Computed values

1. orthorhombic Rh3In [Pmmn, orthorhombic], (100) surface, d_slab = 6.8 Å: r2SCAN meta-GGA average nearest-neighbour interatomic distance 2.701 Å, slab thickness d between the centres of the outermost atoms 5.005 Å, minimum distance between any two atoms 2.676 Å
2. orthorhombic Ir3Zn [Imm2, orthorhombic], (100) surface, d_slab = 8.2 Å: DFT (PBEsol) average nearest-neighbour interatomic distance 2.530 Å, slab thickness d between the centres of the outermost atoms 6.711 Å, minimum distance between any two atoms 2.467 Å